| Compound | Symmetry | System | Method | Remark | Result |
|---|---|---|---|---|---|
| TiPtS4 | P3m1 | on the lattice of SnPtS4 | PBE+D3(BJ) | - | mean distance to the closest neighbouring atom 2.437 angstrom; ⟨d⟩ from the Ti site to its 6 NNs 2.471 angstrom |
| Fe₃Pd | #221 | - | LDA | not the ground state; doubtful | ρ 10.15 g/cm³; mean distance to the closest neighbouring atom 2.512 angstrom; cell parameter a 3.552 angstrom; ⟨d⟩ from the Pd site to its 12 NNs 2.512 angstrom |